DFT results

monoclinic CuMgY (C2/m, monoclinic), Ag_Mg center, on 1 of 12 sublattice sites by r²SCAN → electronic DOS in a window of about ±0.4 eV centered on the Fermi energy 0.664 states/eV per atom
monoclinic C₆HfNb₂Ti₃ (C2/m, monoclinic) by r2SCAN+SOC → electronic DOS in a window of about ±0.4 eV centered on the Fermi energy 0.259 states/eV per atom
YZr5Ti6Ir6 (P-1), far pair by HSE06 → electronic DOS in a window of about ±0.4 eV centered on the Fermi energy 0.571 states/eV per atom
La3YPt8 (Cm) by HSE06 (remark: doubtful: the average over energy may be far from the value at the Fermi level itself, and can even change the other way) → electronic DOS in a window of about ±0.4 eV centered on the Fermi energy 0.359 states/eV per atom
LaSc2O4 (I41/amd), Lu substituting for Sc, 1 in 8 by optB88-vdW → electronic DOS in a window of about ±0.4 eV centered on the Fermi energy 0.409 states/eV per atom
monoclinic MgZr₂ (C2/m, monoclinic), Sc_Zr center, on 1 of 24 sublattice sites by BEEF-vdW → electronic DOS in a window of about ±0.4 eV centered on the Fermi energy 0.874 states/eV per atom
monoclinic Cr₅S₈ (C2/m, monoclinic), neutral Nᵢ center, 26-atom supercell by rMS-RPBEl (remark: not the ground state) → electronic DOS in a window of about ±0.4 eV centered on the Fermi energy 0.283 states/eV per atom, electron spin polarization in an energy window around EF 55.75 %, total magnetic moment per cell 25.05 μ_B, highest spin magnetic moment among all atomic sites 2.805 μ_B
monoclinic InLaZn (C2/m, monoclinic) by r²SCAN → electronic DOS in a window of about ±0.4 eV centered on the Fermi energy 0.578 states/eV per atom, isotropic shear modulus μ (Hill approximation) 37.00 GPa, modulus of elasticity (Hill average) 90.59 GPa, ν (Hill average) 0.224, longitudinal sound velocity vl (polycrystalline) 3.872 km/s, polycrystalline transverse sound velocity 2.308 km/s
L12 FeNi₃ by r²SCAN → electronic DOS in a window of about ±0.4 eV centered on the Fermi energy 0.607 states/eV per atom, electron spin polarization in an energy window around EF -56.97 %, highest spin magnetic moment among all atomic sites 3.209 μ_B [observed: ordered moment 2.97 μB (Cu3Au type, for Fe, ordered, neutron diffraction)]
hexagonal Ge₃NiY₂ (P6/mmm, hexagonal), neutral V_Ni center, 24-atom supercell by HISS → electronic DOS in a window of about ±0.4 eV centered on the Fermi energy 0.269 states/eV per atom
trigonal Si₂Ta (P3₁12, trigonal), vanadium incorporated on the Si sublattice, on 1 of 18 sublattice sites by LDA → electronic DOS in a window of about ±0.4 eV centered on the Fermi energy 0.359 states/eV per atom
trigonal NTi₂ (P3̄m1, trigonal), neutral V_Ti center, 27-atom supercell by HSE06 → electronic DOS in a window of about ±0.4 eV centered on the Fermi energy 0.514 states/eV per atom
Cu2Ag7 (P-31m) by LDA → electronic DOS in a window of about ±0.4 eV centered on the Fermi energy 0.262 states/eV per atom
VSb3Se8 (R-3m) by v2-sregTM → electronic DOS in a window of about ±0.4 eV centered on the Fermi energy 0.336 states/eV per atom, electron spin polarization in an energy window around EF 13.13 %, highest spin magnetic moment among all atomic sites 1.566 μ_B
hexagonal Se₂V (P6̄m2, hexagonal) by rVV10 → electronic DOS in a window of about ±0.4 eV centered on the Fermi energy 0.446 states/eV per atom, electron spin polarization in an energy window around EF -36.98 %, highest spin magnetic moment among all atomic sites 0.934 μ_B
orthorhombic GaGeLaZn₂ (Cmme, orthorhombic), Al_Ge center, on 1 of 6 sublattice sites by r²SCAN → electronic DOS in a window of about ±0.4 eV centered on the Fermi energy 0.218 states/eV per atom
La2AuIn8 (P4/mmm), Sr substituting for La, 1 in 8 by HISS → electronic DOS in a window of about ±0.4 eV centered on the Fermi energy 0.344 states/eV per atom
monoclinic Au₇CuPd₂Sn₆ (Pm, monoclinic) by HSE06 → electronic DOS in a window of about ±0.4 eV centered on the Fermi energy 0.300 states/eV per atom
trigonal AgBa₂ (P31m, trigonal), Zn_Ag center (site 1 of 2), on 1 of 9 sublattice sites by r²SCAN → electronic DOS in a window of about ±0.4 eV centered on the Fermi energy 1.149 states/eV per atom
tetragonal Au₄BiInSb₂ (I4/mmm, tetragonal), neutral In_Bi center, 32-atom supercell by r2SCAN+SOC → electronic DOS in a window of about ±0.4 eV centered on the Fermi energy 0.452 states/eV per atom
tetragonal AlV₃W₂ (P4/mmm, tetragonal) by vdW-DF3-opt2 (remark: doubtful: the average over energy may be far from the value at the Fermi level itself, and can even change the other way) → electronic DOS in a window of about ±0.4 eV centered on the Fermi energy 0.863 states/eV per atom
trigonal Ni₃PtSi₅ (P3m1, trigonal), Ga_Si center (site 5 of 5), on 1 of 20 sublattice sites by optB88-vdW → electronic DOS in a window of about ±0.4 eV centered on the Fermi energy 0.300 states/eV per atom
rhombohedral Co₃CuNb₂ (R3̄m, rhombohedral), neutral Co_Nb center, 24-atom supercell by HSE06 (remark: doubtful: the cells may be in different spin or electronic states, so their differences needn't come from the stated change) → electronic DOS in a window of about ±0.4 eV centered on the Fermi energy 0.451 states/eV per atom, total magnetic moment per cell 27.86 μ_B
tetragonal AgAu₆ (P4/mmm, tetragonal) by r2SCAN+rVV10 → electronic DOS in a window of about ±0.4 eV centered on the Fermi energy 0.232 states/eV per atom
Zr6N5 (C2/m) by r²SCAN → electronic DOS in a window of about ±0.4 eV centered on the Fermi energy 0.359 states/eV per atom
orthorhombic Si₂TaZr₃ (Fmm2, orthorhombic), neutral V_Ta center, 36-atom supercell by HSE12 → electronic DOS in a window of about ±0.4 eV centered on the Fermi energy 0.367 states/eV per atom
pyrite-type O₂Rh by r²SCAN → electronic DOS in a window of about ±0.4 eV centered on the Fermi energy 0.653 states/eV per atom
tetragonal rutile O₂V, W_V center, 12.5% W substitution by AM05 → electronic DOS in a window of about ±0.4 eV centered on the Fermi energy 0.502 states/eV per atom, electron spin polarization in an energy window around EF 70.61 %, total magnetic moment per cell 8.85 μ_B, highest spin magnetic moment among all atomic sites 1.294 μ_B
Pt2Sn3 (P63/mmc), Cd substituting for Sn (10-fold site), 4.17% Cd by r²SCAN → electronic DOS in a window of about ±0.4 eV centered on the Fermi energy 0.308 states/eV per atom
orthorhombic AlSr (Cmcm, orthorhombic), neutral V_Al center (10-fold site), 32-atom supercell by r²SCAN → electronic DOS in a window of about ±0.4 eV centered on the Fermi energy 0.679 states/eV per atom
Y5N (R-3m), O substituting for N, 1 in 4 by HSE06 → electronic DOS in a window of about ±0.4 eV centered on the Fermi energy 0.883 states/eV per atom
trigonal AsB₃N₂ (P3m1, trigonal) by HSE06 → electronic DOS in a window of about ±0.4 eV centered on the Fermi energy 0.058 states/eV per atom